Calculated properties

Compound, System, Functional, Remark, Result
Si–H bond cleavage in SiH(SiH3)(OH)-H (Si cluster model) by H2O in aqueous solution, "3 further explicit waters, in pure water, associative path", ωB97M-V/SMD//B3LYP-D4, this method missed its lab check, Gibbs free energy barrier at 25 °C (largest rise from the reactants or any preceding minimum) 105.5 kJ/mol; log10(k_Eyring/s⁻¹) per bond at 25 °C in pure water -5.7
the aqueous oxidation of the Si-Si bond of SiF3-Si(SiH3)(GeH3)2 (a cluster model of SiGe) by H2O2, "3 further explicit waters, etchant at 1 mol/L, multistep oxidation", r2SCAN-D4/SMD//B3LYP-D4, this method missed its lab check, Gibbs free energy barrier at 25 °C (largest rise from the reactants or any preceding minimum) 30.0 kJ/mol; log10 of the reaction rate per bond in 1/s from the Eyring equation at 25 °C with 1 M etchant 7.5
the aqueous cleavage of the Al-P bond of Al(OH)2(H2O)-PH2 (a cluster model of AlP) by acid hydrolysis with H3O⁺, "3 further explicit waters, etchant at 1 mol/L, hydrolysis", r2SCAN-D4/SMD//B3LYP-D4, "this method missed its lab check; the metal has fewer neighbors than in many solids, so may react far more easily than its film; the metal may hold too few waters; ωB97M-V's barriers on metals are below measured ones", Gibbs free energy barrier at 25 °C (largest rise from the reactants or any preceding minimum) 28.2 kJ/mol; log10 of the reaction rate per bond in 1/s from the Eyring equation at 25 °C with 1 M etchant 7.8
aqueous cleavage of the Si-Si bond of SiH3-SiH3 (a cluster model of silicon) by F⁻, "1 further explicit water, etchant at 1 mol/L, associative path", ωB97M-V/C-PCM//B3LYP-D4, "this method missed its lab check; rough, as its top isn't a saddle; with so few waters the barrier may be far off", Gibbs free energy barrier at 25 °C (largest rise from the reactants or any preceding minimum) 43.2 kJ/mol; log10 of the reaction rate per bond in 1/s from the Eyring equation at 25 °C with 1 M etchant 5.2
OH⁻ attack on the Si-Si bond of SiH2(NH2)-SiH3 in water (cluster model of silicon-rich silicon nitride), "3 further explicit waters, etchant at 1 mol/L, associative path", ωB97M-V/SMD//B3LYP-D4, this method missed its lab check, "Gibbs free energy barrier at 25 °C (largest rise from the reactants or any preceding minimum) 37.8 kJ/mol; log10 of the reaction rate per bond in 1/s from the Eyring equation at 25 °C with 1 M etchant 6.2; log10 k_Eyring (second order, per bond, k in L mol⁻¹ s⁻¹, dilute limit, 25 °C) 6.2"
HF attack with H3O⁺ on the Ge-Ge bond of Ge(GeH3)2(OH)-GeH3 in aqueous solution (germanium cluster model), "3 further explicit waters, etchant at 1 mol/L, its parts already together, an alternative to the lowest path found, direct path with no adduct", ωB97M-V/C-PCM//B3LYP-D4, this method missed its lab check; ωB97M-V's barriers for Ge and SiGe are far above those from measured etch rates, Gibbs free energy barrier at 25 °C (largest rise from the reactants or any preceding minimum) 170.8 kJ/mol
neutral Ga–N bond hydrolysis in GaCl2(H2O)–NHGa(OH)2(H2O) (GaN cluster model) in water, "3 further explicit waters, in pure water, hydrolysis", PBE0-D3(BJ)/SMD//B3LYP-D4, "this method missed its lab check; the metal has fewer neighbors than in many solids, so may react far more easily than its film; the metal may hold too few waters; ωB97M-V's barriers on metals are below measured ones; forms with a further bridge, which can be much lower, were left out", Gibbs free energy barrier at 25 °C (largest rise from the reactants or any preceding minimum) 53.4 kJ/mol; log10(k_Eyring/s⁻¹) per bond at 25 °C in pure water 3.4
Si–O bond-breaking reaction of the HF2⁻ anion with the silylated oxide or low-κ film model cluster Si(CH2CH2CF3)(CH3)2-OSiH3 in water, "3 further explicit waters, etchant at 1 mol/L, associative path", LC-ωPBE-D3(BJ)/SMD//B3LYP-D4, this method missed its lab check, Gibbs free energy barrier at 25 °C (largest rise from the reactants or any preceding minimum) 93.0 kJ/mol; log10 of the reaction rate per bond in 1/s from the Eyring equation at 25 °C with 1 M etchant -3.5
"Zr(OH)3–OZr(OH)3 + H3O⁺(aq) (Zr–O acid hydrolysis, ZrO2 cluster model)", "3 further explicit waters, etchant at 1 mol/L, hydrolysis", ωB97M-V/C-PCM//B3LYP-D4, "this method missed its lab check; the metal has fewer neighbors than in many solids, so may react far more easily than its film; the metal may hold too few waters; ωB97M-V's barriers on metals are below measured ones; forms with a further bridge, which can be much lower, were left out", Gibbs free energy barrier at 25 °C (largest rise from the reactants or any preceding minimum) 58.9 kJ/mol; log10 of the reaction rate per bond in 1/s from the Eyring equation at 25 °C with 1 M etchant 2.5
H3PO4-mediated hydrolysis of the Si-O bond in the Si(CH2OH)(OH)2-OSiH3 cluster (low-k film or silane monolayer model) in aqueous solution, "3 further explicit waters, etchant at 1 mol/L, an alternative to the lowest path found, associative path", PBE0-D3(BJ)/SMD//B3LYP-D4, this method missed its lab check; a structure keeps a stray imaginary mode, Gibbs free energy barrier at 25 °C (largest rise from the reactants or any preceding minimum) 76.9 kJ/mol
"Si(CH2SiH3)(OH)2-NHSiH3 + NH4⁺/F⁻ (aqueous Si–N cleavage, SiCN cluster model)", "3 further explicit waters, etchant at 1 mol/L, its parts already together, associative path", PBE0-D3(BJ)/SMD//B3LYP-D4, this method missed its lab check; ωB97M-V's Si-N barriers are far below those from measured etch rates, Gibbs free energy barrier at 25 °C (largest rise from the reactants or any preceding minimum) 53.5 kJ/mol; log10 of the Eyring rate constant per bond (s⁻¹) at 25 °C and 1 M preassociated etchant 3.4
"SiF3–N(CH3)2 + H3O⁺(aq) (Si–N acid hydrolysis, SiCN cluster model)", "3 further explicit waters, etchant at 1 mol/L, associative path", DLPNO-CCSD(T)/CBS//B3LYP-D4 plus ωB97M-V/SMD solvation, this method missed its lab check; ωB97M-V's Si-N barriers are far below those from measured etch rates, "overall free-energy barrier ΔG‡ (25 °C, largest climb from the reactants or any earlier minimum, even an off-pathway one) 58.8 kJ/mol; log10 of the reaction rate per bond in 1/s from the Eyring equation at 25 °C with 1 M etchant 2.5"
"Sn–O bond rupture of the Sn(OH)3–OIn(OH)2(H2O) cluster by water-solvated HF2⁻ (model for oxides of In, Ga, Zn or Sn, as in IGZO or ITO)", "3 further explicit waters, etchant at 1 mol/L, a path on which the metal first binds the new group", r2SCAN-D4/SMD//B3LYP-D4, "this method missed its lab check; the metal has fewer neighbors than in many solids, so may react far more easily than its film; the metal may hold too few waters; ωB97M-V's barriers on metals are below measured ones; forms with a further bridge, which can be much lower, were left out", Gibbs free energy barrier at 25 °C (largest rise from the reactants or any preceding minimum) 67.1 kJ/mol; log10 of the reaction rate per bond in 1/s from the Eyring equation at 25 °C with 1 M etchant 1.0
"breaking of the Ge-O bond in a cluster model of GeO2, Ge(OGeH3)(OH)2-OGeH3, by HF with H3O⁺ participation in the aqueous phase", "3 further explicit waters, etchant at 1 mol/L, its parts already together, associative path", r2SCAN-D4/SMD//B3LYP-D4, this method missed its lab check, Gibbs free energy barrier at 25 °C (largest rise from the reactants or any preceding minimum) 28.1 kJ/mol; log10 of the Eyring rate constant per bond (s⁻¹) at 25 °C and 1 M preassociated etchant 7.9
the aqueous cleavage of the Si-Ge bond of Si(GeH3)(OH)2-GeH3 (a cluster model of SiGe) by F⁻, "4 further explicit waters, etchant at 1 mol/L, associative path", ωB97M-V/C-PCM//B3LYP-D4, this method missed its lab check; ωB97M-V's barriers for Ge and SiGe are far above those from measured etch rates, Gibbs free energy barrier at 25 °C (largest rise from the reactants or any preceding minimum) 23.6 kJ/mol; log10 of the reaction rate per bond in 1/s from the Eyring equation at 25 °C with 1 M etchant 8.7
the aqueous oxidation of the Si-P bond of SiH2(OH)-PH2 (a cluster model of phosphorus-doped silicon) by H2O2 with NH3, "3 further explicit waters, etchant at 1 mol/L, its parts already together, multistep oxidation", PBE0-D3(BJ)/SMD//B3LYP-D4, this method missed its lab check, Gibbs free energy barrier at 25 °C (largest rise from the reactants or any preceding minimum) 51.8 kJ/mol; log10 of the Eyring rate constant per bond (s⁻¹) at 25 °C and 1 M preassociated etchant 3.7
"aqueous Si(SiH3)3–F + H2O reaction (Si–F cleavage, cluster model of Si following a halogen etch)", "4 further explicit waters, in pure water, associative path", LC-ωPBE-D3(BJ)/SMD//B3LYP-D4, this method missed its lab check, Gibbs free energy barrier at 25 °C (largest rise from the reactants or any preceding minimum) 72.7 kJ/mol; log10(k_Eyring/s⁻¹) per bond at 25 °C in pure water 0.1
the aqueous cleavage of the Si-Si bond of SiH2-SiH2 in the ring SiH2(SiH2)4 (a cluster model of amorphous silicon) by OH⁻, "3 further explicit waters, etchant at 1 mol/L, associative path", DLPNO-CCSD(T)/CBS//B3LYP-D4 plus ωB97M-V/SMD solvation, this method missed its lab check, Gibbs free energy barrier at 25 °C (largest rise from the reactants or any preceding minimum) 57.8 kJ/mol; log10 of the reaction rate per bond in 1/s from the Eyring equation at 25 °C with 1 M etchant 2.7
hydrolytic Si–N scission mediated by aqueous NH3 in a Si(NH2)2F-N(SiH3)2 cluster representing silicon nitride, "3 further explicit waters, etchant at 1 mol/L, an alternative to the lowest path found, associative path", ωB97M-V/SMD//B3LYP-D4, this method missed its lab check; ωB97M-V's Si-N barriers are far below those from measured etch rates, Gibbs free energy barrier at 25 °C (largest rise from the reactants or any preceding minimum) 76.7 kJ/mol
NH3-aided aqueous reaction of water with the SiGe model cluster GeH2(OH)-SiH3 that breaks the Ge–Si bond, "3 further explicit waters, etchant at 1 mol/L, direct path with no adduct", LC-ωPBE-D3(BJ)/SMD//B3LYP-D4, this method missed its lab check; ωB97M-V's barriers for Ge and SiGe are far above those from measured etch rates, Gibbs free energy barrier at 25 °C (largest rise from the reactants or any preceding minimum) 137.3 kJ/mol; log10 of the reaction rate per bond in 1/s from the Eyring equation at 25 °C with 1 M etchant -11.3
the aqueous cleavage of the W-O bond of WO2(OH)-OWO2OH (a cluster model of WO3) by H3PO4, "2 further explicit waters, etchant at 1 mol/L, an alternative to the lowest path found, a path on which the metal first binds the new group", ωB97M-V/C-PCM//B3LYP-D4, "this method missed its lab check; rough, as a constrained structure stands in for a saddle; the metal has fewer neighbors than in many solids, so may react far more easily than its film; the metal may hold too few waters; ωB97M-V's barriers on metals are below measured ones; forms with a further bridge, which can be much lower, were left out", Gibbs free energy barrier at 25 °C (largest rise from the reactants or any preceding minimum) 79.5 kJ/mol
H3PO4 attack on a Si(OSiH3)(OH)2-OSiH3 cluster representing SiO2 with Si–O bond rupture in aqueous medium, "no further explicit waters, etchant at 1 mol/L, associative path", PBE0-D3(BJ)/SMD//B3LYP-D4, this method missed its lab check, Gibbs free energy barrier at 25 °C (largest rise from the reactants or any preceding minimum) 75.0 kJ/mol; log10 of the reaction rate per bond in 1/s from the Eyring equation at 25 °C with 1 M etchant -0.4
HCl attack on a Sn(OH)2F-OSn(OH)3 cluster representing SnO2 with Sn–O bond rupture in aqueous medium, "3 further explicit waters, etchant at 1 mol/L, its parts already together, a path on which the metal first binds the new group", PBE0-D3(BJ)/SMD//B3LYP-D4, "this method missed its lab check; the metal has fewer neighbors than in many solids, so may react far more easily than its film; the metal may hold too few waters; ωB97M-V's barriers on metals are below measured ones; forms with a further bridge, which can be much lower, were left out", Gibbs free energy barrier at 25 °C (largest rise from the reactants or any preceding minimum) 46.2 kJ/mol; log10 of the Eyring rate constant per bond (s⁻¹) at 25 °C and 1 M preassociated etchant 4.7
the aqueous cleavage of the Si-O bond of Si(CF3)(OH)2-OSiH3 (a cluster model of a low-k film or a silane's monolayer) by HF, "3 further explicit waters, etchant at 1 mol/L, an alternative to the lowest path found, associative path", ωB97M-V/C-PCM//B3LYP-D4, this method missed its lab check, Gibbs free energy barrier at 25 °C (largest rise from the reactants or any preceding minimum) 38.5 kJ/mol
aqueous peracetic acid with HF oxidizing the Ge-Ge bond of the germanium model cluster Ge(OH)3-GeH3, "3 further explicit waters, etchant at 1 mol/L, its parts already together, an alternative to the lowest path found, multistep oxidation", r2SCAN-D4/SMD//B3LYP-D4, this method missed its lab check; ωB97M-V's barriers for Ge and SiGe are far above those from measured etch rates, Gibbs free energy barrier at 25 °C (largest rise from the reactants or any preceding minimum) 54.1 kJ/mol
"aqueous scission of the Si-Si bond in Si(OH)F-Si by water, assisted by NH3, on the edge of a 10-atom silicon cage terminated with H, a cluster model of Si (100)", "3 further explicit waters, etchant at 1 mol/L, associative path", ωB97M-V/SMD//B3LYP-D4, this method missed its lab check, "Gibbs free energy barrier at 25 °C (largest rise from the reactants or any preceding minimum) 42.5 kJ/mol; log10 of the reaction rate per bond in 1/s from the Eyring equation at 25 °C with 1 M etchant 5.3; log10 k_Eyring (second order, per bond, k in L mol⁻¹ s⁻¹, dilute limit, 25 °C) 5.3"
aqueous cleavage of the Ge-O bond of Ge(GeH3)(OH)2-OGeH3 (a cluster model of germanium's native oxide) by water, "3 further explicit waters, in pure water, an alternative to the lowest path found, associative path", PBE0-D3(BJ)/SMD//B3LYP-D4, this method missed its lab check, Gibbs free energy barrier at 25 °C (largest rise from the reactants or any preceding minimum) 86.5 kJ/mol
reaction of the F⁻ anion with SiF3–OSiH3 (model compound for SiO2) that cleaves the Si–O linkage in water, "no further explicit waters, etchant at 1 mol/L, associative path", PBE0-D3(BJ)/SMD//B3LYP-D4, "this method missed its lab check; rough, as its top isn't a saddle; with so few waters the barrier may be far off", Gibbs free energy barrier at 25 °C (largest rise from the reactants or any preceding minimum) 145.3 kJ/mol; log10 of the reaction rate per bond in 1/s from the Eyring equation at 25 °C with 1 M etchant -12.7
aqueous cleavage of the Si-O bond of Si(SiH3)3-OH (a cluster model of silicon) by water (helped by H3PO4), "3 further explicit waters, etchant at 1 mol/L, direct path with no adduct", ωB97M-V/C-PCM//B3LYP-D4, this method missed its lab check, Gibbs free energy barrier at 25 °C (largest rise from the reactants or any preceding minimum) 80.2 kJ/mol; log10 of the reaction rate per bond in 1/s from the Eyring equation at 25 °C with 1 M etchant -1.3
"breaking of the Si-Ge bond in a cluster model of SiGe, Si(GeH3)3-GeH3, by HF with H3O⁺ participation in the aqueous phase", "3 further explicit waters, etchant at 1 mol/L, its parts already together, direct path with no adduct", PBE0-D3(BJ)/SMD//B3LYP-D4, this method missed its lab check; ωB97M-V's barriers for Ge and SiGe are far above those from measured etch rates, Gibbs free energy barrier at 25 °C (largest rise from the reactants or any preceding minimum) 155.1 kJ/mol; log10 of the Eyring rate constant per bond (s⁻¹) at 25 °C and 1 M preassociated etchant -14.4
"aqueous cleavage of the Ga-O bond of Ga(OH)2(H2O)-OSn(OH)3 (a cluster model of an oxide of In, Ga, Zn or Sn, such as IGZO or ITO) by oxalic acid", "3 further explicit waters, etchant at 1 mol/L, a path on which the metal first binds the new group", r2SCAN-D4/SMD//B3LYP-D4, "this method missed its lab check; the metal has fewer neighbors than in many solids, so may react far more easily than its film; the metal may hold too few waters; ωB97M-V's barriers on metals are below measured ones; forms with a further bridge, which can be much lower, were left out", Gibbs free energy barrier at 25 °C (largest rise from the reactants or any preceding minimum) 49.5 kJ/mol; log10 of the reaction rate per bond in 1/s from the Eyring equation at 25 °C with 1 M etchant 4.1
"aqueous acidic Si–N hydrolysis in a silicon nitride cluster model (ring SiF2NH(SiH2NH), site SiF2-NH, acid H3O⁺)", "3 further explicit waters, etchant at 1 mol/L, an alternative to the lowest path found, associative path", DLPNO-CCSD(T)/CBS//B3LYP-D4 plus ωB97M-V/SMD solvation, this method missed its lab check; the vibrations don't confirm a saddle; ωB97M-V's Si-N barriers are far below those from measured etch rates, Gibbs free energy barrier at 25 °C (largest rise from the reactants or any preceding minimum) 41.4 kJ/mol